DFT results

With mBJ, we obtain for SnC₃Si in R3m, #160 an electron effective mass of 0.20 m_e.
With DFT (PBE), we obtain for InGa3Al2N6 in P3m1 an electron effective mass of 0.20 m_e.
With DFT (PBEsol), we obtain for CdAg₂ in I4/mmm, #139 (-0.75% biaxial strain in the (001) plane) an a-axis length of 3.360 Å, a lattice parameter c of 9.339 Å, a mass density of 10.34 g/cc, an average nearest-neighbour interatomic distance of 2.831 Å, a minimum first-shell distance around Cd of 2.850 Å and a distance from cadmium to the furthest atom in its first coordination sphere of 3.360 Å.
With HSE03, we obtain for cubic BTO in Pm3̄m, #221 (+5.4% shear strain between [110] and [001]) a theoretical direct band gap of 2.779 eV. In the lab, unstrained BaTiO3 (Pm-3m) shows a band gap of 3.41 eV (thermal gap from high-temperature equilibrium conductivity (above 600 C), conductivity minimum vs PO2).
With DFT-LDA, we obtain for Ga₂Fe₆C in P4/mmm, #123 (-3.6% biaxial strain in the (100) plane, other dimensions held) a theoretical band-gap energy of 0.0 eV.
With DFT (PBE), we obtain for AlGa₂In₃N₆ in Cm, #8 (+1% uniaxial strain along [001], other dimensions held) an electron effective mass of 0.08 m_e.
Calculations on Ti₃Zr₂HfN₆ in P3m1, #156 with DFT (PBEsol) yield a D(E) averaged from about 0.4 eV below to about 0.4 eV above EF of 0.376 states/eV per atom.
Calculations on SnCrCu₂S₄ in I4̄2m, #121 with MACE-MPA-0 (machine-learned potential) (remark: doubtful: it relaxed to a cell whose proportions differ from the given one's by over 8%) yield an average volume per atom of 21 A^3/atom.
Calculations on InAlAsSb in Pm (+2.25% uniaxial strain along [100]) with DFT (PBEsol) yield an average volume per atom of 29 A^3/atom.
With DFT-LDA, we obtain for InGa2N3 in P3m1 an a-axis length of 3.262 Å, a lattice parameter c of 8.067 Å, a mass density of 6.617 g/cc and an average nearest-neighbour interatomic distance of 1.952 Å.
With HSE06 hybrid DFT, we obtain for zinc-blende SiGe in F-43m a theoretical band-gap energy of 1.1 eV. Experimentally, Si0.5Ge0.5 (alloy, amorphous) has an optical gap of 1.43 eV (film, hydrogenated a-Si,Ge:H, about 50 at.% Ge, magnetron sputtered, Tauc plot).
Calculations on PtFeB₂ in I4̄m2, #119 with DFT-LDA (remark: doubtful: it includes the strain energy of another functional's geometry) yield an E_form of -0.1 eV atom⁻¹.
Calculations on ZrAl₂BaO₆ in R32, #155 with DFT (PBEsol) (remark: doubtful) yield a hole effective mass mh* harmonically averaged over directions of 1.022 m_e.
With r2SCAN meta-GGA, we obtain for AlCu₂Ti₃ in Pmmn, #59 a distance from titanium to the furthest atom in its first coordination sphere of 3.067 Å.
With DFT (PBE), we obtain for Ti₂Zr in I4/mmm, #139 an average volume per atom of 19 A^3/atom.
With MACE-MPA-0 (machine-learned potential), we obtain for Ta3CN2 in Amm2 (-1.5% biaxial strain in the (001) plane) a strain-induced change in total energy of 5.462 meV/atom and a mean in-plane stress σ∥ (positive = tensile) of -5.231 GPa.
With DFT (PBEsol), we obtain for PdAuSn8 in C222 (-2% biaxial strain in the (001) plane) a D(E) averaged from about 0.2 eV below to about 0.2 eV above EF of 0.385 states/eV per atom.
With DFT (PBE), we obtain for TiHfGe₂O₈ in I4̄m2, #119 a mass density of 6.017 g/cc, an average nearest-neighbour interatomic distance of 1.825 Å, an a-axis length of 6.616 Å, a lattice parameter c of 6.300 Å and an avg. NN distance at the Ti site (8 neighbors) of 2.150 Å.
Calculations on a 2D sheet of ZrHfS₂Se₂ (+3% biaxial strain in its plane) with DFT (PBEsol) yield a strain-induced change in total energy of 18.98 meV/atom and an avg. in-plane σ2D (tension > 0) of 2.441 N/m.
With DFT (PBE), we obtain for AlGaSc₂N₄ in Cm, #8 (-1.5% biaxial strain in the (001) plane) a distance from nitrogen to the furthest atom in its first coordination sphere of 2.419 Å and an out-of-plane strain ε⊥ for the (001) orientation of 1.368 %.
Calculations on NbSi2C3 in I-4m2 (-3% uniaxial strain along [001]) with WC yield a D(E) averaged from about 0.2 eV below to about 0.2 eV above EF of 0.405 states/eV per atom.
With DFT-LDA, we obtain for L10 NiCu in P4/mmm an average volume per atom of 11 A^3/atom.
With DFT (PBEsol), we obtain for PbHfBa₂O₆ in P4/mmm, #123 (-0.75% biaxial strain in the (001) plane) an a-axis length of 4.179 Å, a lattice parameter c of 8.438 Å, a mass density of 8.522 g/cc, an average nearest-neighbour interatomic distance of 2.248 Å, a minimum first-shell distance around Ba of 2.950 Å and a distance from barium to the furthest atom in its first coordination sphere of 2.988 Å.
With PET-OMAD-S+D3(BJ) (machine-learned potential), we obtain for ordered InP₀.₅As₀.₅ in P3m1, #156 an average volume per atom of 26 A^3/atom.